Computed values

| crystal | case | theory | remark | result |
|---|---|---|---|---|
| gas-phase reaction BBr3(SMe2) → BBr3 + Me2S | - | a collision-limit estimate on CCSD(T)//PBE0-D3(BJ) | not checked against measurements | log10 of the upper limit to the high-pressure-limit rate constant (s⁻¹) at 200 °C 9.4; log10 of the upper limit to the high-pressure-limit rate constant (s⁻¹) at 300 °C 11.0; log10 of the upper limit to the high-pressure-limit rate constant (s⁻¹) at 400 °C 12.1 |
| aqueous conversion of [Ni(C4H3O6)(H2O)3]⁻ (octahedral, triplet, ligand bound by 1 alcohol O and 2 carboxyl O, protonated at alcohol O) to [Ni(C4H4O6)(OH)(H2O)2]⁻ (octahedral, triplet, ligand bound by 1 alcohol OH and 2 carboxyl O, protonated at alcohol O and coordinated alcohol O) | balanced by liquid water; ligand, in any protonation state: L-tartrate | PBE0-D3(BJ)/SMD//B3LYP-D4 with no outer waters | not checked against measurements | Gibbs energy change under standard-state conditions at 25 °C 7.7 kJ/mol |